Computed values

crystal	symmetry	case	functional	work function [eV]
VCoNiSi6	I4mm	(100) surface, 7.2 Å film	PBE	4.61